## zincblende InN
PBEsol results
VRH shear modulus G: 52.69 GPa
Young's modulus (Voigt–Reuss–Hill average): 139.9 GPa
stiffness matrix element C11: 172.4 GPa
stiffness matrix element C12: 116.4 GPa
stiffness matrix element C44: 80.33 GPa
highest zone-center phonon frequency of the computed cell: 560.5 cm⁻¹

## AgLa2Zn3Al4 in P-4m2
PBEsol results
N(E) within ~0.2 eV of E_F: 0.360 states/eV per atom
VRH shear modulus G: 45.30 GPa
Young's modulus (Voigt–Reuss–Hill average): 114.6 GPa
stiffness matrix element C11: 134.1 GPa
stiffness matrix element C12: 40.42 GPa
stiffness matrix element C13: 66.86 GPa